## OH-terminated α-cristobalite SiO2(101) with 4.9 single Si-OH groups per nm², band of the O-H stretch of weakly hydrogen-bonded OH bonded to Si (one mode per cell) at the reacting site after the step O-Hf(OMe)3* + H2S → O-Hf(OMe)2(SH)* + MeOH (earlier: Hf(OMe)4 monomer binds at O-H and loses OMe as MeOH), 1.6 nm² cell
r²SCAN+rVV10 results
remark: such values missed their lab check in r2SCAN+rVV10; the product may have lower forms
harmonic frequency: 3645 cm-1
harmonic wavenumber with deuterium substituted for hydrogen: 2656 cm-1